compound & space group & system & method & formation energy E_f [eV] \\
\hline
Nb7BaO9 & P4/mmm, #123 & neutral vacancy on the O sublattice (V_O), site 1c at 0.5 0.5 0, O-rich & r2SCAN meta-GGA & 5.55 \\